{"compound": "CoCu", "space_group": "P63/mmc", "method": "DFT (PBE)", "net magnetization [Bohr magnetons per atom]": 0.76}
{"compound": "monoclinic ZrTiGe2Si2", "space_group": "C2", "system": "(001) in-plane biaxial strain of +3%", "method": "LDA (VWN)", "density of electronic states g(E) within roughly 0.2 eV on either side of the Fermi level [states/eV per atom]": 0.363}
{"compound": "monoclinic Pt2PdNiSi4", "space_group": "Pm", "system": "(100) in-plane biaxial strain of -1%", "method": "DFT (PBEsol)", "a [Å]": 5.493, "length of lattice vector b [Å]": 3.489, "lattice parameter c [Å]": 5.812, "density [g/cm^3]": 9.953, "mean nearest-neighbour distance [Å]": 2.365, "shortest Si–X distance (X in the first shell) [Å]": 2.333}
{"compound": "ScGa2AlN4", "space_group": "P-42m", "method": "revPBE", "remark": "without LO-TO splitting", "highest Γ-point phonon frequency [cm⁻¹]": 674}